HgLi4Sb2 in R-3m by r2SCAN meta-GGA → theoretical Eg 0.8 eV